crystal & system & method & result \\
\hline
Si-terminated hexagonal MoSi$_{2}$(10$\bar{1}$1) with one Mo atom 4.6 Å below the surface replaced by Pd & - & rev-vdW-DF2 & height h of Pd above the top atoms of the bare surface -4.64 angstrom; off-center displacement of Pd 0.10 angstrom; shortest Pd–Si distance 2.57 angstrom; shortest Pd–Mo distance 3.09 angstrom; net charge on palladium (Bader partitioning) -0.57 e; maximum host-atom displacement Δr$_{max}$ 0.19 angstrom \\
IrSi(011) slab with one Pd atom substituted at the Ir site 0.8 Å below its Si-terminated surface & b < a < c setting & rev-vdW-DF2 & height h of Pd above the top atoms of the bare surface -0.64 angstrom; off-center displacement of Pd 0.21 angstrom; shortest Pd–Si distance 2.42 angstrom; shortest Pd–Ir distance 2.80 angstrom; net charge on palladium (Bader partitioning) -0.50 e; maximum host-atom displacement Δr$_{max}$ 0.12 angstrom \\